DFT results

MgSnO<sub>2</sub> in #74 by vdW-DF-C09 -> calculated lowest direct band-gap energy E<sub>dir</sub> 1.682 eV
ReMo<sub>3</sub>S<sub>5</sub>Se<sub>3</sub> in #6, +1.5% biaxial strain parallel to (001) by GFN1-xTB (tight binding) (remark: doubtful: it relaxed to a cell whose proportions differ from the given one's by over 8%) -> mean atomic volume 18.9 Å3/atom